formula, symmetry, system, theory, remark, result
Si–N bond cleavage in Si(CH3)2(NH2)-NHSiH3 (a cluster model of SiCN) by HF together with H3O⁺ in aqueous solution, -, "explicit solvation by 3 extra waters, 1 molar etchant in preassociated form, associative channel", LC-ωPBE-D3(BJ)/SMD//B3LYP-D4, this method missed its lab check, "Gibbs free energy of the reactant complex relative to the separated reactants at 25 °C -43.1 kJ mol⁻¹; free energy of TS1 (Si–F formation with H transfer) relative to the isolated reactants at 25 °C -14.2 kJ mol⁻¹; Gibbs energy change from the separated reactants to the first intermediate (adduct) at 25 °C -41.4 kJ mol⁻¹; ΔG(separated reactants → adduct Int2) at 25 °C -73.7 kJ mol⁻¹; G_rel of the 3rd TS (Si-N bond-breaking step, T = 25 °C, zero at isolated reactants) -50.1 kJ mol⁻¹; G_rel of the product complex (25 °C, reference: infinitely separated reactants) -93.4 kJ mol⁻¹"
gas-phase reaction SnCl3(NHiPr) → SnHCl3 + HN=CMe2, -, -, PBE0-D3(BJ), -, absolute wavenumber of the transition state's imaginary normal mode 804 1/cm; transition-state C-H bond length (bond being broken) 1.756 angstrom; transition-state Sn-N bond length (bond being broken) 2.136 angstrom; forming Sn-H bond length in the transition state 1.876 angstrom
"RuO4 adsorbate on dimerized Si0.5Ge0.5(100), 2×1 reconstruction, every dimer atom carrying exactly one Cl", -, "coverage 0.82 per nm², reacted: split into RuO2 (on Ge and Si), O (on Ge and Si) and O (on Si), 2 Ru-O bonds opened", rev-vdW-DF2//r2SCAN+rVV10, not checked against measurements; one random arrangement of the alloy; other products may be lower, "reactive chemisorption energy, gas-phase reference (negative = exothermic) -4.75 eV"
amorphous HfO2 with 6.7 OH/nm², -, "reaction O-H* + MoOF4 → O-MoOF3* + HF, supercell area of 1.19 nm²", ωB97M-V//r2SCAN+rVV10, r2SCAN+rVV10 missed its lab check on barriers; includes a rearrangement of the surface; one patch of a glass that a learned potential made; the adsorbed molecule has a nearly broken bond; the products lie above the transition state; the saddle covers only part of the step, barrier height measured from the adsorbed state 1.02 eV
polar orthorhombic (Pca21) HfO2 with Al on 6.25% of the cation sites and compensating vacancies on 1.56% of the O sites, -, "single-domain (001) epitaxial film at +1% in-plane biaxial strain, single Hf30Al2O63 SQS, 1 ∥ long axis, 3 ∥ polarization defined relative to the fluorite phase", r2SCAN+rVV10, not checked against measurements, stress-form piezoelectric constant (e33) -1.49 C/m²; stress-form piezoelectric constant (e31) -2.12 C/m²; stress-form piezoelectric constant (e32) -1.48 C/m²; stress-form piezoelectric constant (e15) -0.40 C/m²; stress-form piezoelectric constant (e24) 0.79 C/m²
"initially bare amorphous InGaZnO4, after replacing 6.0 O per nm² by 2 Br each", -, "removal of one surface atom as GaBr3(g), 1.16 nm² cell", HSE06//r2SCAN+rVV10, "not checked against measurements; a rebuilt layer, which a real surface needn't reach; an upper bound; one patch of a glass that a learned potential made", "energy of removal at the most favourable site found, using surface ligands where any are needed 2.11 eV"
P42/nmc tetragonal Hf0.5Zr0.5O2 containing 6.25% titanium on the metal sites, -, "εxx = εyy = 0% referred to the polar phase's (111) plane, this phase's own lowest-energy orientation, one SQS realization, Hf15Zr15Ti2O64", r2SCAN+rVV10, this method missed its lab check, energy relative to the polar orthorhombic Pca2_1 film 38.4 meV per formula unit
amorphous InGaO_x (In/Ga = 2/1), -, "O atom (bonded to 2 In and 1 Ga at 1.83 to 2.30 Å), quenched, defect-free, sample ID 1", r2SCAN with semicore states, such values missed their lab check; a learned potential made the glass, electric quadrupole coupling constant C_Q of the O-17 nucleus 5.24 MHz
anatase-phase TiO2 in which tin replaces 1 of the titanium atoms in 8 formula units, -, "(101) epitaxial film at a biaxial misfit strain of 0%, P-42m phase", PBEsol, not checked against measurements, "frequency of the lowest optical mode at Γ in the 24-atom cell without LO-TO splitting 62 1/cm; frequency of the highest zone-center optical mode (24 atoms per cell, no LO/TO splitting) 804 1/cm"
gaseous CFClBrI⁻, -, "doublet, anion of: bromochlorofluoroiodomethane", ωB97X-D3(BJ), -, Br-C-I bond angle 114 °; Cl-C-F bond angle 108 °; Cl-C-I bond angle 112 °; F-C-I bond angle 106 °
alpha-quartz SiO2, P3221, "Fe on Si's site, charge +1, spin 3/2, about C2 symmetry, nucleus: O with 1 Si at 1.66 Å and 1 Fe at 1.69 Å, 1.69 Å from the atom with the most spin, mean of 2 alike", r2SCAN on HSE06 geometries, in a test radical the isotropic part was over 25% off the all-electron value, ¹⁷O Fermi contact term -31.0 MHz; A_dip(¹⁷O) (A∥ = A_iso + 2A_dip) 5.57 MHz
amorphous InZnO_x (In/Zn = 1/3), -, "O atom (bonded to 4 Zn; 3.61 Å from the defect) at interstitial H (charge -1; as a hydroxyl; nearest metals Zn at 2.2 Å, Zn at 2.3 Å, Zn at 2.4 Å, Zn at 2.6 Å and In at 2.8 Å)", r2SCAN, "such values missed their lab check; a learned potential made the glass; it may ionize in a larger cell; metals trap two of the electrons, and in HSE06 such forms are almost never as stable as charge +1", electric quadrupole coupling constant C_Q of the O-17 nucleus 2.03 MHz; asymmetry parameter of the nuclear quadrupole interaction 0.76
gas-phase dissociative electron attachment e⁻ + SiH3CH2SiH2Me → SiH3CH2SiH2⁻ + CH3, -, "parent molecule: 1,3-disilabutane", PBE0-D3(BJ)//ωB97X-D3(BJ), not checked against measurements, thermochemical reaction threshold ΔE(0 K) 2.31 eV
gas-phase dissociative ionization e⁻ + GeH3Et → GeH3 + C2H5⁺ + 2 e⁻, -, -, ωB97M-V//ωB97X-D3(BJ), not checked against measurements, thermochemical reaction threshold ΔE(0 K) 11.13 eV
"hydroxylated anatase TiO2(001), with 4.7 terminal OH per nm²", -, "reaction O-H* + HfCl4 → O-HfCl3* + HCl (first ligand exchange), 1.28 nm² cell", transition-state theory on r2SCAN+rVV10, this method missed its lab check on barriers; a lower path may exist, "log k (base 10, s⁻¹) referenced to the adsorbed state, T = 100 °C 3.4; log k (base 10, s⁻¹) referenced to the adsorbed state, T = 200 °C 5.4; log k (base 10, s⁻¹) referenced to the adsorbed state, T = 300 °C 6.7; log k (base 10, s⁻¹) referenced to the adsorbed state, T = 400 °C 7.6"
reaction CBrI2(g) + e⁻ → CI2⁺(g) + Br(g) + 2e⁻, -, -, B2GP-PLYP-D3(BJ)//ωB97X-D3(BJ), not checked against measurements, thermochemical reaction threshold ΔE(0 K) 10.52 eV
4H-SiC, -, "vacancy–F complex (V_Si–F_C), 4H polytype, charge 0, spin 1/2, on the hexagonal site of C and the quasi-cubic site of Si, about C1 symmetry, nucleus: F with 2 Si at 1.89 to 1.94 Å, part of the defect, 3.48 Å from the atom with the most spin", PBEsol on HSE06 geometries, -, atomic spin population (Voronoi partitioning) 0.003 electrons
gas-phase reaction [MoBr4]2 → 2 MoBr4, -, -, a collision-limit estimate on PBE0-D3(BJ), not checked against measurements; a ground state's spin is unsure, "log10(k∞,max/s⁻¹) at 200 °C 12.9"
Si, -, "C–vacancy pair (V_Si–C_Si), charge -2, atom: Si with 4 Si at 2.34 to 2.92 Å, 2.1 Å from the defect", r2SCAN ΔSCF, such values missed their lab check; the ground state's spin is unsure; one k-point can split like atoms by about 0.3 eV; the frozen core may make Si's shifts 10 to 20% too large, Si 2p core-level binding energy shift from the defect-free crystal -1.10 eV; initial-state contribution to the Si 2p core-level shift relative to the perfect crystal -0.78 eV; core-hole screening component of the silicon 2p XPS chemical shift vs. the defect-free crystal -0.32 eV
interstitial La in amorphous TiO2, -, "q = +3, mean over supercells", r2SCAN+rVV10 on r2SCAN geometries, not checked against measurements; a learned potential made the glass; a lower path may be missing, barrier for 10 Å migration out of its deepest site 4.49 eV
gas-phase reaction MoO2Br2 + SiH3OSiOSiH3 → MoO2(SiBr(OSiH3)2)Br, -, "second reactant: a molecular model of a twofold Si, which is a silylene; surface modeled: silica", transition-state theory with Eckart tunneling on ωB97M-V//ωB97X-D3(BJ), "not checked against measurements; in ωB97M-V at 300 °C it's limited by collisions, so only an upper bound; overstated, as the saddle lies below the reactants", "log₁₀ reaction probability per collision (100 °C, high-pressure limit) 0.0; log₁₀ reaction probability per collision (200 °C, high-pressure limit) 0.0; log₁₀ reaction probability per collision (300 °C, high-pressure limit) 0.0; log₁₀ reaction probability per collision (400 °C, high-pressure limit) 0.0"
TiSi2, Fddd, "C54 structure, axes b < a < c, in compression along [001], other stresses relaxed", r2SCAN, -, elastic strain energy per atom under a compressive strain of 0.8% 1.2 meV/atom; elastic strain energy per atom under a compressive strain of 2% 7.7 meV/atom; elastic strain energy per atom under a compressive strain of 4% 32.2 meV/atom; elastic strain energy per atom under a compressive strain of 6% 75.1 meV/atom; elastic strain energy per atom under a compressive strain of 8% 138.5 meV/atom; elastic strain energy per atom under a compressive strain of 10% 224.4 meV/atom
Ni/Si-terminated NiSi(111) with adsorbed CH3CH2CH3, -, -, rev-vdW-DF2, -, change in zero-point vibrational energy (ZPVE) upon adsorption 0 eV; total net Bader charge summed over the adsorbate atoms -0.04 e; Δφ on adsorption at 1.16 nm² per adsorbate -0.14 eV; upper end of the adsorbate's harmonic vibrational spectrum 2999 1/cm
reaction Ru(cymene)* → Ru(cyclo[C(CH(CH2)(CH3))CHCHC(CH3)CHCH])* + H* on Ru(10-15), -, cymene: p-cymene, r2SCAN+rVV10//rev-vdW-DF2, this method puts whole depositions too far uphill, ΔEr (each adsorbed species calculated separately) -0.40 eV
interstitial H in non-crystalline Ga-Zn oxide of metal ratio Ga:Zn = 1:2, -, "N = 156 atoms, sample 7, EF − E_CBM = 0, with respect to ½H2", HSE06 (relaxed in HSE06), "a learned potential made the glass; the activation energy is too high, to judge by measurements", "E_f + Em (lowest formation energy, long-range migration barrier), q = +1 0.53 eV"
the gas-phase dissociative electron attachment e⁻ + ZrCl(OMe) → Zr(OMe)⁻ + Cl, -, -, B2GP-PLYP-D3(BJ)//ωB97X-D3(BJ), not checked against measurements; a ground state's spin is unsure; spin-contaminated, thermochemical reaction threshold ΔE(0 K) 4.96 eV
Cu, Fm-3m, "Si migration by the vacancy mechanism, path: the lowest for long-range travel, on Cu's site, paired with a vacancy of Cu", PBEsol, a rival form or path lies close; this method missed its lab check, "lowest principal value of the migration dipole tensor, P_saddle − ⟨P_ground⟩ with the ground state averaged over its orientations (positive when it dilates the lattice) -0.8 eV; middle eigenvalue of ΔP = P_saddle − ⟨P_ground state⟩, with ⟨ ⟩ the average over orientations (positive for lattice expansion) 0.8 eV; maximum eigenvalue of the elastic dipole difference P_saddle − ⟨Pgs⟩, with ⟨ ⟩ the average over orientations (positive = expansive) 5.5 eV"
interstitial O in amorphous In-Ga-Zn-O with an In:Ga:Zn atomic ratio of 3:1:1, -, "at a site where it rests at charge 0 as a peroxide ion, with O bonded to Zn at 2.00 Å, In at 2.19 Å, In at 2.21 Å, and O bonded to In at 2.33 Å, In at 2.42 Å, Zn at 2.50 Å, In at 2.55 Å", HSE06 (relaxed in HSE06), "a learned potential made the glass; not checked against measurements, and a related check on crystals missed; the RPA puts such levels lower in energy; one site in one model", (0/−2) CTL below the CBM 0.75 eV
gaseous Mn(CO), -, name: carbonylmanganese, ωB97M-V//ωB97X-D3(BJ), -, ground state multiplicity M 6
gas-phase reaction TiF3 → TiF2 + F, -, -, r2SCAN-D4//PBE0-D3(BJ), -, bond dissociation enthalpy (BDE) at 298 K 624.4 kJ mol⁻¹
SiO adsorbed at the (011) face of PtSi with Si termination (axis convention b < a < c), -, -, detailed balance with unit sticking on optB88-vdW//rev-vdW-DF2, the same calculation in rev-vdW-DF2 missed its lab check on binding energies, log10 of the desorption rate constant in s⁻¹ at 200 °C -9.9; log10 of the desorption rate constant in s⁻¹ at 300 °C -5.3; log10 of the desorption rate constant in s⁻¹ at 400 °C -2.1
the reaction CHC* → C2* + H* on Ni(111), -, -, harmonic transition-state theory on r2SCAN+rVV10//rev-vdW-DF2, the same calculation in rev-vdW-DF2 missed its lab check on barriers, log10 of the rate constant of the forward reaction in s⁻¹ at 200 °C 1.2; log10 of the rate constant of the forward reaction in s⁻¹ at 300 °C 3.3; log10 of the rate constant of the forward reaction in s⁻¹ at 400 °C 4.8; base-10 logarithm of the per-site reverse rate constant in s⁻¹ at 300 °C and unit coverages 6.3